{"formula": "YNi2IrB", "sg": "P4/mmm, No. 123", "xc": "DFT (r2SCAN)", "interband part of Im ε(ω) at a photon energy of 0.5 eV": 40, "interband part of Im ε(ω) at a photon energy of 0.75 eV": 30, "interband part of Im ε(ω) at a photon energy of 1 eV": 17, "interband part of Im ε(ω) at a photon energy of 1.25 eV": 20, "interband part of Im ε(ω) at a photon energy of 1.5 eV": 20, "interband part of Im ε(ω) at a photon energy of 2 eV": 22}